Simulation summary

chlorine segregated at the Cu(111)∥N-terminated wz-AlN(000-1) coincidence interface, most stable site, one solute atom per 0.72 nm², matched at 13:9 surface cells, rotated by 13.9°, AlN strained by -2.2% and -2.2% by r²SCAN (remark: an idealized interface, with no sites tried inside the AlN) => nearest Cu neighbour distance from the Cl solute 2.28 angstrom, nearest N neighbour distance from the Cl solute 2.98 angstrom, site volume of the Cl solute from Voronoi tessellation 15.1 Å^3